Simulation summary

We ran hybrid DFT (HSE06) on a slab model of the (100) surface of InScSr (~7 Å thick, indexed on the ordered crystal's axes, outermost In replaced by Al) and found that its theoretical band gap is 0.00 eV. We ran DFT (PBEsol) on FeCa4O5 [I4/m] and found that its theoretical band gap is 0.00 eV. When the (10-10) face of AlIrTh [P-62m] (slab thickness = 12.3 Å) is calculated with hybrid DFT (HSE06), the theoretical band gap is 0.00 eV. We ran hybrid DFT (HSE06) on the (001) face of Ga5Au2 [C2/c] (slab thickness = 9.8 Å) and found that its theoretical band gap is 0.00 eV.